Computed values

compound, symmetry, case, method, result
ZrPtS4, C2/m, -0.8% uniaxial strain along [001], rVV10, longest distance from Zr to its first shell of neighbours 2.594 Å; mean transverse strain 0.262 %
HfZrTi2Si4, Pm, +3% biaxial strain in the (010) plane, DFT (PBEsol), longest distance from Zr to its first shell of neighbours 2.996 Å; strain normal to the (010) plane -2.267 %
PbZrO3, Amm2, -, r2SCAN meta-GGA, longest distance from Zr to its first shell of neighbours 2.218 Å
HfZrO4, Pban, (100) plane strained biaxially by -1%, DFT (PBE), longest distance from Zr to its first shell of neighbours 2.079 Å; strain normal to the (100) plane 0.396 %
ZrCl4, P2/c, uniaxial strain ε = +2.4% along [100], PBE+D3(BJ), longest distance from Zr to its first shell of neighbours 2.675 Å; mean transverse strain -0.659 %
Pb3Zr2TiO9, Pm, (010) plane strained biaxially by -1.6%, r2SCAN meta-GGA, longest distance from Zr to its first shell of neighbours 2.198 Å; strain normal to the (010) plane 1.181 %
ZrVSe4, Pc, (001) plane strained biaxially by +1.6%, DFT (PBEsol), longest distance from Zr to its first shell of neighbours 2.786 Å; strain normal to the (001) plane -1.671 %
ZrSi2O6, C2, uniaxial strain ε = +1.2% along [010], DFT (PBEsol), longest distance from Zr to its first shell of neighbours 1.950 Å; mean transverse strain 0.043 %
HfZr2TiO8, Amm2, under an applied pressure of 12 GPa, DFT (PBE), longest distance from Zr to its first shell of neighbours 2.061 Å; change in volume -6.282 %
HfZrN2, C2/m, -2.4% uniaxial strain along [010], DFT (PBE), longest distance from Zr to its first shell of neighbours 2.313 Å; mean transverse strain 0.671 %
Hf3ZrO8, Amm2, -, r2SCAN meta-GGA, longest distance from Zr to its first shell of neighbours 2.071 Å
Nb3ZrO8, Cmmm, (010) plane strained biaxially by +2.4%, r2SCAN meta-GGA, longest distance from Zr to its first shell of neighbours 2.229 Å; strain normal to the (010) plane -1.622 %
ZrGe3Si2N8, C2, (001) plane strained biaxially by +1.5%, DFT (PBEsol), longest distance from Zr to its first shell of neighbours 2.052 Å; strain normal to the (001) plane -0.872 %
ZrTiO4, Pmmm, uniaxial strain ε = +2% along [001], r2SCAN meta-GGA, longest distance from Zr to its first shell of neighbours 2.118 Å; mean transverse strain -0.249 %
ZrWO5, Pmm2, at 20 GPa, DFT (PBE), longest distance from Zr to its first shell of neighbours 2.134 Å; change in volume -14.88 %
CuZr, Cm, (100) plane strained biaxially by -1%, DFT (PBE), longest distance from Zr to its first shell of neighbours 3.351 Å
HfZrCoP, P2_1/m, uniaxial strain ε = -2.25% along [100], DFT (PBE), longest distance from Zr to its first shell of neighbours 2.816 Å; mean transverse strain 0.681 %
Pb2ZrSnO6, Pmm2, +3.6% biaxial strain in the (010) plane, DFT (PBEsol), longest distance from Zr to its first shell of neighbours 2.377 Å; strain normal to the (010) plane -2.192 %
Zr5TiN6, Pmmm, -, r2SCAN meta-GGA, longest distance from Zr to its first shell of neighbours 2.304 Å
MgHfZr2, Pmm2, -, DFT (PBEsol), longest distance from Zr to its first shell of neighbours 3.239 Å
HfZrS2Se2, Pm, +0.8% uniaxial strain along [010], PBE+D3(BJ), longest distance from Zr to its first shell of neighbours 2.694 Å; mean transverse strain -0.146 %
Zr3Ge3N8, Imm2, uniaxial strain ε = +1% along [001], DFT (PBE), longest distance from Zr to its first shell of neighbours 2.298 Å; mean transverse strain -0.268 %
HfZrTi2Si8, Cm, under an applied pressure of 8 GPa, DFT (PBE), longest distance from Zr to its first shell of neighbours 2.953 Å; change in volume -5.472 %
HfZrSe2Te2, Pm, uniaxial strain ε = +1% along [010], PBE+D3(BJ), longest distance from Zr to its first shell of neighbours 2.904 Å; mean transverse strain -0.179 %